With GGA-PBEsol, we obtain for MoPd4Ag (space group #47) ((010) biaxial strain, ε = -1.2%) a density of states within about 0.2 eV of the Fermi level of 0.601 states/eV per atom, an energy relative to the unstrained cell of 3.462 meV/atom and a mean in-plane stress, positive in tension of -3.179 GPa.

With DD-RSH-CAM, we obtain for Ca2Ti2SnO8 (space group #12) (+1.5% strain applied along the [001] axis) a calculated band gap of 6.43 eV.